First-principles data

crystal; symmetry; case; theory; E_surf [J m-2]
lead zinc titanium oxide Pb7ZnTi12O32; #8; (11-1) face; r2SCAN+rVV10; 0.86